Calculated properties

## interstitial Ge in amorphous ZrO2, charge state +4, EF at midgap, averaged over the lowest-energy site of each cell
HSE06 on r2SCAN geometries results
remark: not checked against measurements; a learned potential made the glass
solution energy (against a free Ge atom): -4.88 eV

## an extra Ir atom in amorphous La2O3, charge +3, Fermi level at mid-gap, mean over cells' lowest sites
DD-PBE0 on r2SCAN geometries results
remark: not checked against measurements; a learned potential made the glass; the glass settled further in some cells
solution energy (against a free Ir atom): -4.94 eV

## cubic IrAl (Pm-3m), W replacing Ir
r²SCAN results
remark: not checked against measurements; the ideal crystal is unstable in this method; may not be converged with the cell's size
solution energy (against bulk W and bulk Ir): 2.19 eV

## interstitial Zn in amorphous Ga2O3, charge state +2, EF at midgap, averaged over the lowest-energy site of each cell
r2SCAN+rVV10 on r2SCAN geometries results
remark: not checked against measurements; a learned potential made the glass
solution energy (against bulk Zn): -2.48 eV
solution energy (against a free Zn atom): -4.16 eV

## WN (Pm-3m), Pd on N's site, rich limits set by the pure elements or spontaneous vacancies, ignoring other compounds
optB86b-vdW on r2SCAN geometries results
remark: not checked against measurements
solution energy (W-rich, Pd from bulk Pd): 3.01 eV
solution energy (N-rich, Pd from bulk Pd): 4.10 eV

## hexagonal Re (P6_3/mmc), bound vacancy–oxygen pair, oxygen uptake from gaseous O2 at a site bordered by 3 Re, counting the cost of creating the vacancy
RPBE on rescaled r2SCAN geometries results
remark: not checked against measurements
solution energy (without zero-point energy): 1.50 eV
solution energy (with zero-point energy from r2SCAN): 1.55 eV

## cubic Ni3Si (Pm-3m), Al replacing Ni, Δμi ≤ 0 and vacancy E_f ≥ 0 as the only bounds on the rich limits, no limits from other compounds
r²SCAN results
remark: not checked against measurements
solution energy (Ni-rich, Al from bulk Al): -0.49 eV
solution energy (Si-rich, Al from bulk Al): -1.07 eV

## hexagonal NbN (P-6m2), Os replacing N
optB86b-vdW on r2SCAN geometries results
remark: not checked against measurements; may not be converged with the cell's size
solution energy (against bulk Os and N2): 10.90 eV

## an extra Ge atom in amorphous Si2N2O, charge +2, Fermi level at mid-gap, mean over cells' lowest sites
PBEsol on r2SCAN geometries results
remark: not checked against measurements; a learned potential made the glass; the guest binds to a flaw of the glass in some cells
solution energy (against bulk Ge): 2.77 eV
solution energy (against a free Ge atom): -1.38 eV

## interstitial Rh atom in normal-density a-SiO2 generated by bond switching, net charge 0, mean of per-cell minimum-energy sites
HSE06 on r2SCAN geometries results
remark: not checked against measurements; the glass is a bond-switching model
solution energy (against a free Rh atom): -1.16 eV

## cubic TiC (Fm-3m), Ar bound to the C vacancy, Ar neighbors: 6 Ti + 12 C, incl. vacancy formation energy, μ(Ar) from Ar(g), μ(C) from elemental C
r²SCAN results
remark: not checked against measurements
solution energy (without zero-point energy): 6.21 eV
solution energy (with zero-point energy): 6.27 eV

## Ti2CN (I41/amd), interstitial Sn, an ordered alloy
PBEsol on r2SCAN geometries results
remark: not checked against measurements; it pushes an atom of N off its site
solution energy (against bulk Sn): 12.27 eV

## cubic RuSi (Pm-3m), W replacing Si
optB86b-vdW on r2SCAN geometries results
remark: not checked against measurements; may not be converged with the cell's size
solution energy (against bulk W and bulk Si): 2.78 eV

## hexagonal TaN (P-6m2), Ga at an interstitial site
r²SCAN results
remark: not checked against measurements; it pushes an atom of N off its site
solution energy (against bulk Ga): 10.61 eV

## an extra Mo atom in amorphous GeSe, charge +5, Fermi level at mid-gap, mean over cells' lowest sites
PBEsol on r2SCAN geometries results
remark: not checked against measurements; a learned potential made the glass
solution energy (against bulk Mo): 2.16 eV
solution energy (against a free Mo atom): -4.95 eV

## tetragonal NbAl3 (I4/mmm), Ga replacing Nb, Δμi ≤ 0 and vacancy E_f ≥ 0 as the only bounds on the rich limits, no limits from other compounds
r²SCAN results
remark: not checked against measurements
solution energy (Nb-rich, Ga from bulk Ga): 3.80 eV
solution energy (Al-rich, Ga from bulk Ga): 1.87 eV

## CoSi2 (Fm-3m), Sb on Si's site, rich limits set by the pure elements or spontaneous vacancies, ignoring other compounds
optB86b-vdW on r2SCAN geometries results
remark: not checked against measurements
solution energy (Co-rich, Sb from bulk Sb): 1.01 eV
solution energy (Si-rich, Sb from bulk Sb): 1.68 eV

## tetragonal MoSi2 (I4/mmm), Pd replacing Mo, Δμi ≤ 0 and vacancy E_f ≥ 0 as the only bounds on the rich limits, no limits from other compounds
optB86b-vdW on r2SCAN geometries results
remark: not checked against measurements; may not be converged with the cell's size
solution energy (Mo-rich, Pd from bulk Pd): 2.03 eV
solution energy (Si-rich, Pd from bulk Pd): 0.65 eV

## hexagonal MoP (P-6m2), Si replacing P
RPBE on r2SCAN geometries results
remark: not checked against measurements
solution energy (against bulk Si and bulk P): 0.63 eV

## cubic ScAl (Pm-3m), Nb replacing Al, Δμi ≤ 0 and vacancy E_f ≥ 0 as the only bounds on the rich limits, no limits from other compounds
PBEsol on r2SCAN geometries results
remark: not checked against measurements
solution energy (Sc-rich, Nb from bulk Nb): -0.53 eV
solution energy (Al-rich, Nb from bulk Nb): 0.41 eV

## cubic RuTi (Pm-3m), In replacing Ti
PBEsol on r2SCAN geometries results
remark: not checked against measurements
solution energy (against bulk In and bulk Ti): 1.28 eV

## hexagonal Pd2Si (P-62m), C bound to the Pd vacancy, vacancy-trapped C, energetically preferred among inequivalent Pd sites, 2 Si and 2 Pd nearest neighbours, vacancy creation counted, relative to diamond, extracted Pd to the pure element
RPBE on rescaled r2SCAN geometries results
remark: not checked against measurements
solution energy (without zero-point energy): 3.62 eV

## trigonal Nb2N (P-31m), C bound to the N vacancy, the lowest of the inequivalent N sites, C coordinated by 6 Nb, vacancy formation included, C referenced to diamond, removed N to the pure element
RPBE on rescaled r2SCAN geometries results
remark: not checked against measurements
solution energy (without zero-point energy): 0.57 eV

## cubic TaC (Fm-3m), Bi replacing Ta
RPBE on r2SCAN geometries results
remark: not checked against measurements
solution energy (against bulk Bi and bulk Ta): 7.65 eV

## hexagonal Ta2AlC (P6_3/mmc), N bound to the Al vacancy, N coordinated by 3 Al and 2 Ta, vacancy formation energy included, N referenced to N2 gas and removed Al to elemental Al
r²SCAN results
remark: not checked against measurements; a site further from the vacancy may bind it more
solution energy (without zero-point energy): 1.43 eV
solution energy (with zero-point energy): 1.46 eV

## orthorhombic Ni2Si (Pnma), Li replacing Si, Δμi ≤ 0 and vacancy E_f ≥ 0 as the only bounds on the rich limits, no limits from other compounds
optB86b-vdW on r2SCAN geometries results
remark: not checked against measurements
solution energy (Ni-rich, Li from bulk Li): -0.75 eV
solution energy (Si-rich, Li from bulk Li): 0.86 eV

## cubic NiSi2 (Fm-3m), Sb replacing Si
optB86b-vdW on r2SCAN geometries results
remark: not checked against measurements
solution energy (against bulk Sb and bulk Si): 1.77 eV

## W (Pm-3n), Bi on W's site, the lowest of the inequivalent sites
PBEsol on r2SCAN geometries results
remark: not checked against measurements
solution energy (against bulk Bi): 3.45 eV

## amorphous phase of GeS2, one triplet O2 molecule, at the minimum-energy site of one simulation cell, centre 3.28 Å from the closest atom of the guest-free glass, closest contact O···Ge = 3.02 Å
r2SCAN+rVV10 results
remark: not checked against measurements; a learned potential made the glass; the search can miss sites where the gas takes an electron or reacts
solution energy (from the free gas, negative if bound): -0.26 eV
zero-point correction to the solution energy: 0.02 eV

## TiTaN2 (I41/amd), H trapped at a vacancy of N, H next to 3 Ti and 3 Ta, including the vacancy's formation, H taken from H2 gas, removed N referred to the pure element
RPBE on rescaled r2SCAN geometries results
remark: not checked against measurements; the real crystal is probably full of vacancies, unlike this ideal one
solution energy (without zero-point energy): 1.40 eV
solution energy (with zero-point energy from r2SCAN): 1.45 eV

## interstitial Pt in amorphous Ta4N5, largest-void insertion with ionic relaxation, mean of the per-site values
PBEsol on r2SCAN geometries results
remark: not checked against measurements; a learned potential made the glass; an estimate, as the glass settled further at some sites
solution energy (against bulk Pt): 0.20 eV

## an extra Zn atom in borophosphosilicate glass with three B and two P to 14 Si, charge 0, mean over cells' lowest sites
r²SCAN results
remark: not checked against measurements; the glass is a bond-switching model
solution energy (against bulk Zn): 1.09 eV
solution energy (against a free Zn atom): -0.38 eV